DFT results

According to DFT-PBEsol, TaNbC2 (space group P-6) has a lowest q = 0 optical phonon frequency ν_opt (minus sign if imaginary) of 99.14 1/cm.

At the HSE06+D3(BJ) level, OsNO2F6 (space group Cmmm) (at 6 GPa) shows a lowest q = 0 optical phonon frequency ν_opt (minus sign if imaginary) of -43.41 1/cm.